Calculated properties

At the HSE06 hybrid DFT level, a (1 1 0)-oriented Ta₄Rh₅In surface (P4/mmm, no. 123) (6.1 Å film) (remark: doubtful: it includes the strain energy of another functional's geometry) shows an E_surf of 2.4 J m-2.

At the DFT-LDA level, the (010) surface of Rb2Au2SeTe (Amm2) (7.0 Å film) (remark: doubtful: it includes the strain energy of another functional's geometry) shows an E_surf of 0.2 J m-2.

At the r2SCAN meta-GGA level, a (1 0 0)-oriented Ti₂Pd₂In surface (P4/mbm, no. 127) (7.4 Å film) shows an E_surf of 1.8 J m-2.

At the r2SCAN meta-GGA level, the (110) surface of AuCuSi (F-43m) (10.1 Å film) shows an E_surf of 1.0 J m-2.

According to DFT-LDA, the (11-20) surface of InGa4P2Sb3 (R3m) (6.3 Å film) (remark: doubtful: it includes the strain energy of another functional's geometry) has an E_surf of 0.7 J m-2.

At the MS-B86bl level, a (1 0 1)-oriented Mg₄AlSn surface (P4/mmm, no. 123) (7.7 Å film) (remark: doubtful: it includes the strain energy of another functional's geometry) shows an E_surf of 0.5 J m-2.

At the HSE06 hybrid DFT level, a (1 1 0)-oriented Mo₃Cr surface (P4/mmm, no. 123) (6.5 Å film) (remark: doubtful: it includes the strain energy of another functional's geometry) shows an E_surf of 3.4 J m-2.

At the SCAN+rVV10 level, a (1 0 0)-oriented CsTaSBr₄ surface (C2, no. 5) (11.3 Å film) (remark: doubtful: it includes the strain energy of another functional's geometry) shows an E_surf of 0.1 J m-2.

At the DFT (PBEsol) level, the (100) surface of PtAg2 (P2/m) (20.8 Å film) shows an E_surf of 1.2 J m-2.

At the PET-OMat-S (machine-learned potential) level, the (001) surface of Pd6Al5 (Immm) (6.4 Å film) shows an E_surf of 1.2 J m-2.

According to EAM (force field), a (1 1 0)-oriented Heusler ZrCo₂Al surface (8.5 Å film) has an E_surf of 1.6 J m-2.

According to BLYP, a (1 1 1)-oriented Mg₂RuH₆ surface (Fm-3m, no. 225) (3.8 Å film) (remark: doubtful: it includes the strain energy of another functional's geometry) has an E_surf of 0.2 J m-2.

According to PET-MAD-S 1.6 (machine-learned potential), a (1 1 1)-oriented AuCu3-type YTl₃ surface (10.8 Å film) has an E_surf of 0.7 J m-2.

According to r2SCAN meta-GGA, the (100) surface of BeCdSe2 (Pmn21) (7.8 Å film) has an E_surf of 0.3 J m-2.

At the DFT-LDA level, a (0 1 0)-oriented Cs₂AgVS₄ surface (Fddd, no. 70) (17.4 Å film) (remark: doubtful: it includes the strain energy of another functional's geometry) shows an E_surf of 0.3 J m-2.

According to MEAM (force field), a (10-11)-oriented surface of cobalt (Co) (P6/mmm, no. 191) (9.8 Å film) (remark: doubtful) has an E_surf of 1.9 J m-2. Measurements on Co (Fm-3m) find a mean surface energy of 2.282 J/m² (high temperature, near melting point).

At the r2SCAN+SOC level, a (10-10)-oriented Au₅Cu surface (P-62m, no. 189) (12.7 Å film) shows an E_surf of 1.1 J m-2.

According to HSE06 hybrid DFT, a (11-20)-oriented face-centered cubic gold surface (10.3 Å film) (remark: doubtful: it includes the strain energy of another functional's geometry) has an E_surf of 1.0 J m-2. Experiment gives Au (fcc, Fm-3m) a mean surface energy of 1.4 J/m² (solid surface tension).

At the HISS level, a (1 0 0)-oriented ordered Mg₀.₂Cd₀.₈Se surface (I-4, no. 82) (4.8 Å film) (remark: doubtful: it includes the strain energy of another functional's geometry) shows an E_surf of 0.6 J m-2.

At the HSE06 hybrid DFT level, a (0 0 1)-oriented ScPd₄Au₅ surface (P-1, no. 2) (12.1 Å film) (remark: doubtful: it includes the strain energy of another functional's geometry) shows an E_surf of 1.2 J m-2.

According to DFT (PBEsol), the (110) surface of LaYAgAl (P4mm) (10.1 Å film) has an E_surf of 1.1 J m-2.

According to PET-OMAD-S (machine-learned potential), a (0 1 0)-oriented Sc₄BBrCl₄ surface (C2/m, no. 12) (3.6 Å film) has an E_surf of 0.8 J m-2.

At the r2SCAN+D3(BJ) level, the (100) surface of NbPd2 (I4/mmm) (8.4 Å film) shows an E_surf of 3.0 J m-2.

At the r2SCAN meta-GGA level, the (110) surface of Zr3Fe (P4/mmm) (9.0 Å film) (remark: doubtful: it includes the strain energy of another functional's geometry) shows an E_surf of 1.6 J m-2.

At the PET-OMat-S (machine-learned potential) level, a (1 0 0)-oriented Rb₄GaI₅ surface (I4, no. 79) (5.6 Å film) shows an E_surf of 0.1 J m-2.

According to DFT (PBEsol), a (10-10)-oriented Ta₂Nb surface (P-3m1, no. 164) (8.0 Å film) has an E_surf of 2.9 J m-2.

According to DFT (PBEsol), the (001) surface of Y5GeTe4 (I4/m) (6.0 Å film) has an E_surf of 0.5 J m-2.

According to DFT (PBEsol), a (0 0 1)-oriented CoPd₂ surface (Immm, no. 71) (12.1 Å film) has an E_surf of 2.1 J m-2.

At the DFT (PBEsol) level, a (1 0 0)-oriented Ti₂Co₂Cu surface (P4/mbm, no. 127) (6.7 Å film) shows an E_surf of 2.4 J m-2.

At the r2SCAN meta-GGA level, a (1 0 0)-oriented RhAg₂F₈ surface (C2/m, no. 12) (9.6 Å film) (remark: doubtful: it includes the strain energy of another functional's geometry) shows an E_surf of 0.2 J m-2.

At the mBEEF level, a (1 1 0)-oriented Pb₃SSeTe surface (P2₁/m, no. 11) (7.7 Å film) (remark: doubtful: it includes the strain energy of another functional's geometry) shows an E_surf of 0.2 J m-2.

According to PET-MAD-S 1.6 (machine-learned potential), the (001) surface of CsI2Br (Pnma) (4.8 Å film) has an E_surf of 0.1 J m-2.